Simulation summary

monoclinic hafnium dioxide (space group P2₁/c, no. 14), Al_Hf–Al_Hf complex, overall spin moment 1 μB when the defect charge is +1, 0 μB when it is 0; DD-r2SCAN (remark: the same atoms are lower as another defect; from an extrapolated curve; such barriers missed their lab check, and real ones can be far lower); electron capture barrier from Marcus theory (initial charge state +1) 2.41 eV